Computed values

| compound | system | functional | remark | result |
|---|---|---|---|---|
| (V_O + N) complex near the interface of an amorphous Al2O3 layer on ZnO(11-20) | z = 0.5 Å into ZnO, with z = 0 at interface 1 | HSE06 hybrid DFT | one site in one model | net spin polarization N↑ − N↓ in charge state -1 0.00 μ_B; nearest-neighbor distance of the N atom, to Al, charge state -1 1.825 Å; intrinsic atomic orbital charge, N atom, q = -1 -1.61 e |
| Si(100)-(2×1), with one H on each dimer atom, then modified (added HCl: 5.1 per nm²) | recoil ejection of H from the surface, kick along the outward normal to the H atom, which has 1 H-Si bond to the surface and lies 1.55 Å below the highest atom, 1.18 nm² cell at 0 K | PBEsol on r2SCAN geometries | the same calculation in r2SCAN missed its lab check on differences between elements' cohesive energies | E_removal (neutral H to infinite separation, unrelaxed) 3.81 eV |